Crystal  Space group  Theory  Result
cubic V-Cr compound VCr2  Fd-3m, No. 227  r2SCAN  length of lattice vector a 6.650 angstrom; ρ 6.999 g/cm^3; average nearest-neighbour interatomic distance 2.486 angstrom; average nearest-neighbor distance around V (CN = 16) 2.788 angstrom
trigonal calcium manganese bromide (Ca2MnBr6)  P-31m, No. 162  r2SCAN+rVV10  length of lattice vector a 7.075 angstrom; unit-cell edge length c 6.300 angstrom